Q: What does DFT-r2SCAN give for Si: silicon with 2 C added and 4 Si removed, in charge state −2, structure 40d60c?
A: The energy from the start is -0.96 eV.